DFT results

LiLa3GeS7 [P6_3] by r2SCAN meta-GGA → shear modulus 33.6 GPa, Young's modulus 85.8 GPa, Poisson ratio 0.28, density 4.37 g/cm³, hydrostatic bulk modulus 63.8 GPa, universal anisotropy index 0.14; vs measured: density 4.442 g/cm³ (hexagonal, X-ray density)
Y3Cu4Zn2 [C2/m] by r2SCAN meta-GGA → resistivity times mean free path along worst axis 13.3 ×10⁻¹⁶ Ω m²
CrNi6Pd [P4/mmm] by r2SCAN meta-GGA → shear modulus 92.6 GPa, Young's modulus 238 GPa, Poisson ratio 0.29, density 9.30 g/cm³, hydrostatic bulk modulus 186 GPa, universal anisotropy index 0.80
Eu3As2S8 [R-3c] by r2SCAN+rVV10 → electrons per atom (filled shells, S 3p) 4.5, band centre from the valence band top (filled shells, S 3p) -3.85 eV
BaCaPtGa [Amm2] by r2SCAN meta-GGA → states at the Fermi level 0.57 per eV per atom
Au3Sn2Bi2 [C2/m] by r2SCAN+rVV10 → absorption of a small sphere in water (400 to 700 nm) 12 μm²/μm³, absorption of a small sphere in water (700 to 1350 nm) 2.6 μm²/μm³
κ-Hf9Mo4Co by r2SCAN meta-GGA → states at the Fermi level per eV per atom of its element (Hf 5d) 0.69, states at the Fermi level per eV per atom of its element (Mo 4d) 0.80, states at the Fermi level per eV per atom of its element (Co 3d) 0.58
Ti5N3H2 [R-3m] by r2SCAN meta-GGA → mean Bader charge (Ti) 1.48 e, mean Bader charge (N) -1.89 e, mean Bader charge (H) -0.88 e
K3Np2PuS6 [C2/m] by r2SCAN+rVV10 → volume 26.9 Å³ per atom
YAg2SbSe4 [P2/m] by HSE06 hybrid DFT → calculated least direct gap 1.20 eV, calculated band gap with spin-orbit coupling 0.37 eV, calculated least direct gap with spin-orbit coupling 1.14 eV
Tl3Sm3NpS8 [R-3m] by r2SCAN+rVV10 (remark: 4f levels left out) → energy above hull 31 meV/atom, density 6.07 g/cm³, net moment without 4f moments 0.00 μB per formula unit, formation energy with spin-orbit coupling -1.686 eV/atom
TlYZnS3 [Cmcm] by r2SCAN meta-GGA → electron mass (along a) 0.58 m_e, electron mass (along b) 1.0 m_e, electron mass (along c) 1.1 m_e
AuAlSn [C2/m] by r2SCAN meta-GGA → mean Bader charge (Au) -2.09 e, mean Bader charge (Al) 1.72 e, mean Bader charge (Sn) 0.37 e
Mg2IrSi [P6_3/mmc] by r2SCAN meta-GGA → states at the Fermi level 0.18 per eV per atom
LaPtZnGa2 [Imm2] by r2SCAN meta-GGA → mean Bader charge (La) 1.61 e, mean Bader charge (Pt) -1.45 e, mean Bader charge (Zn) 0.10 e, mean Bader charge (Ga) -0.13 e
AuGe [Fddd] by r2SCAN meta-GGA → nearest neighbours (Au–Ge) 2.63 Å
AgTeO4 [Pca2_1] by r2SCAN meta-GGA → mean Bader charge (Ag) 1.12 e, mean Bader charge (Te) 3.43 e, mean Bader charge (O) -1.14 e
Tm2SiI2 [R-3m] by r2SCAN+rVV10 → volume 30.9 Å³ per atom
Hf2CuSi [P2_1/m] by r2SCAN meta-GGA → states at Fermi level with spin-orbit coupling 0.72 per eV per atom, cohesive energy with spin-orbit coupling 5.71 eV/atom
KLiMoO4 [Cc] by r2SCAN meta-GGA → hole mass (at 2° from c) 4.2 m_e, hole mass (along b) 21 m_e, hole mass (at 2° from the normal to the bc plane) 28 m_e
CaAgScS3 [P2_1/m] by r2SCAN meta-GGA → elastic constant (C46) 0.8 GPa
Ba3CaLa2Cu6O13 [Cm] by r2SCAN meta-GGA → electron effective mass 1.00 electron masses
C6H8K2O8 [P2_1/c] by r2SCAN+rVV10 → mean Bader charge (K) 0.89 e, mean Bader charge (H) 0.34 e, mean Bader charge (C) 0.93 e, mean Bader charge (O) -1.26 e
YPt2Cu2 [I4/mmm] by r2SCAN meta-GGA → mean interband ε2 from 800 to 2500 nm 30
NbV3Ga2 [C2/m] by r2SCAN meta-GGA → formation energy -0.21 eV per atom
RbSn [I41/acd] by r2SCAN meta-GGA → electron effective mass 0.52 electron masses
Cu6ZnIn [Pmm2] by r2SCAN meta-GGA (remark: metallic, and in good metals electrons carry most of the heat) → bulk over shear modulus 3.51, longitudinal sound speed 4.57 km/s, transverse sound speed 2.08 km/s, mean sound speed 2.34 km/s, Debye temperature 298 K, minimum lattice thermal conductivity 0.88 W/(m K)
CsNpPo2 [P6_3/mmc] by r2SCAN+rVV10 → electron density of states mass 0.92 m_e, effective density of conduction states at 300 K 2.2e+19 per cm³, distance to the next conduction band of its spin 0.00 eV, hole mass 0.70 m_e, hole density of states mass 2.3 m_e, effective density of valence states at 300 K 8.5e+19 per cm³
MgNi5As2 [Immm] by r2SCAN meta-GGA → elastic constant (C44) 46.8 GPa, elastic constant (C55) 64.5 GPa, elastic constant (C66) 38.8 GPa
Cs13Nb2In6As10 [P-1] by r2SCAN+rVV10 → electrons per atom (filled shells, Cs 5p) 5.9, band centre from the valence band top (filled shells, Cs 5p) -10.61 eV, electrons per atom (filled shells, Nb 4d) 4.2, electrons per atom (filled shells, In 5s) 1.4, band centre from the valence band top (filled shells, In 5s) -5.03 eV, electrons per atom (filled shells, In 5p) 1.8
ScNiZn [P-62m] by r2SCAN meta-GGA → bulk modulus 113 GPa
RbEuAsS3 [P21/c] by r2SCAN+rVV10 → bulk over shear modulus 1.99, longitudinal sound speed 3.23 km/s, transverse sound speed 1.77 km/s, mean sound speed 1.97 km/s, Debye temperature 198 K, minimum lattice thermal conductivity 0.43 W/(m K)